Simulation summary

Crystal & Space group & Functional & Volume [Å³ per atom] \\
\hline
orthorhombic OsErHoB$_{6}$ & Pbam & r2SCAN+rVV10 & 10 \\
rhombohedral GaPt$_{7}$O$_{15}$F & R3 & B3LYP & 10 \\